Simulation summary

## Mo2VSe2Te4 (space group P3m1, #156), ε_biax = +1% in the (0001) plane
r2SCAN+rVV10 results
perpendicular strain ε⊥ along the (0001) normal: -0.657 %

## SiSn (space group P63mc, #186), ε_biax = +3% in the (0001) plane
r2SCAN results
perpendicular strain ε⊥ along the (0001) normal: -0.926 %

## Hf3TiC2S2 (space group P-3m1), +2.4% biaxial strain in the (0001) plane
r2SCAN results
perpendicular strain ε⊥ along the (0001) normal: -1.405 %

## Co5Cu3 (space group R-3m), +1.5% biaxial strain in the (0001) plane
PBEsol results
perpendicular strain ε⊥ along the (0001) normal: -0.852 %

## SiCl3 (space group R-3), -1.6% biaxial strain in the (0001) plane
HSE06+D3 results
perpendicular strain ε⊥ along the (0001) normal: 0.274 %

## Cd5Hg2Te7 (space group R3m, #160), ε_biax = +3% in the (0001) plane
r2SCAN results
perpendicular strain ε⊥ along the (0001) normal: -2.338 %

## CoIn8 (space group P-62m, #189), ε_biax = -0.75% in the (0001) plane
r2SCAN results
perpendicular strain ε⊥ along the (0001) normal: 0.653 %

## Sn5S6Te4 (space group P3m1), -1.6% biaxial strain in the (0001) plane
r2SCAN+D3(BJ) results
perpendicular strain ε⊥ along the (0001) normal: 1.543 %

## TaMo3Se8 (space group P-6m2, #187), ε_biax = -0.8% in the (0001) plane
r2SCAN+D3(BJ) results
perpendicular strain ε⊥ along the (0001) normal: 0.321 %

## 1T-VTe2 (space group P-3m1, #164), ε_biax = +1.5% in the (0001) plane
rev-vdW-DF2 results
perpendicular strain ε⊥ along the (0001) normal: -1.738 %

## Ca3Au2AgTl3 (space group P-62m), +1.5% biaxial strain in the (0001) plane
r2SCAN results
perpendicular strain ε⊥ along the (0001) normal: -1.287 %

## Cs2NaMnH6 (space group P-3m1, #164), ε_biax = -3% in the (0001) plane
PBEsol results
perpendicular strain ε⊥ along the (0001) normal: -0.146 %

## Ge3S2Te4 (space group P3m1), +1% biaxial strain in the (0001) plane
r2SCAN+rVV10 results
perpendicular strain ε⊥ along the (0001) normal: -0.773 %

## Y3Ni2Ag3 (space group P-62m), -2% biaxial strain in the (0001) plane
r2SCAN results
perpendicular strain ε⊥ along the (0001) normal: 2.477 %

## Ti4GaSn (space group P-6m2), +1% biaxial strain in the (0001) plane
r2SCAN results
perpendicular strain ε⊥ along the (0001) normal: -0.452 %

## HfTaSe4 (space group P-3m1), +0.5% biaxial strain in the (0001) plane
r2SCAN+D3(BJ) results
perpendicular strain ε⊥ along the (0001) normal: -0.216 %

## 1T-PtSe2, ε_biax = +0.75% in the (0001) plane
r2SCAN+D3(BJ) results
perpendicular strain ε⊥ along the (0001) normal: -1.874 %

## PdS (space group P63/mmc), -1% biaxial strain in the (0001) plane
PBEsol results
perpendicular strain ε⊥ along the (0001) normal: 1.159 %

## LaCuO3 (space group R-3c), -0.5% biaxial strain in the (0001) plane
r2SCAN results
perpendicular strain ε⊥ along the (0001) normal: 0.429 %

## Hg3Zn4Te7 (space group R3m, #160), ε_biax = -4.5% in the (0001) plane
r2SCAN results
perpendicular strain ε⊥ along the (0001) normal: 3.182 %

## NbSnPtTe6 (space group R3, #146), ε_biax = +1% in the (0001) plane
r2SCAN+rVV10 results
perpendicular strain ε⊥ along the (0001) normal: -1.216 %

## Ta8NiC4S8 (space group R-3m, #166), ε_biax = +0.5% in the (0001) plane
PBEsol results
perpendicular strain ε⊥ along the (0001) normal: -0.441 %

## TiPt2SSe5 (space group P3m1, #156), ε_biax = +3% in the (0001) plane
r2SCAN+D3(BJ) results
perpendicular strain ε⊥ along the (0001) normal: -4.448 %

## MgSc2N (space group P63/mmc, #194), ε_biax = +1.5% in the (0001) plane
r2SCAN results
perpendicular strain ε⊥ along the (0001) normal: -0.480 %

## CrMoCN (space group P3m1, #156), ε_biax = -1% in the (0001) plane
PBEsol results
perpendicular strain ε⊥ along the (0001) normal: 0.490 %

## Nb6C5N (space group P-31m, #162), ε_biax = -1.5% in the (0001) plane
r2SCAN results
perpendicular strain ε⊥ along the (0001) normal: 0.993 %

## ThCu2Sb2 (space group P-3m1, #164), ε_biax = +0.75% in the (0001) plane
r2SCAN results
perpendicular strain ε⊥ along the (0001) normal: -0.500 %

## Mg2LaAs2 (space group P-3m1, #164), ε_biax = +3% in the (0001) plane
r2SCAN results
perpendicular strain ε⊥ along the (0001) normal: -2.319 %

## SnPt2SSe5 (space group P3m1), +1% biaxial strain in the (0001) plane
r2SCAN+D3(BJ) results
perpendicular strain ε⊥ along the (0001) normal: -1.764 %

## Ge7Si4C3 (space group R3m, #160), ε_biax = +2.4% in the (0001) plane
r2SCAN results
perpendicular strain ε⊥ along the (0001) normal: -0.781 %

## Ga4Al4TeSe7 (space group P3m1, #156), ε_biax = -1.5% in the (0001) plane
r2SCAN+D3(BJ) results
perpendicular strain ε⊥ along the (0001) normal: 0.838 %

## BaLa2Ir (space group R-3m), +0.5% biaxial strain in the (0001) plane
r2SCAN results
perpendicular strain ε⊥ along the (0001) normal: -0.306 %